Simulation summary

CoCrS2Br2, two-dimensional structure, strained +0.8% along both in-plane axes / PET-OMat-S (machine-learned potential) / energy relative to the unstrained cell 1.054 meV/atom / mean in-plane stress, positive in tension 0.776 N/m
In3Al2BP6 (space group Cm) / PBE / hole mass (harmonic mean over directions) 0.295 m_e
hcp Ti / LDA / lattice constant a 2.861 Å / lattice constant c 4.527 Å / density 4.954 g/cm³ / mean distance to the nearest neighbour 2.802 Å; vs measured: a = 2.95, c = 4.65 Å (α (hcp)), density = 4540 kg/m³, or 4.54 g/cm³ (at STP)
Pd2Se3S (space group Pc), at a pressure of 1 GPa / PBE / density of states within about 0.4 eV of the Fermi level 0.316 states/eV per atom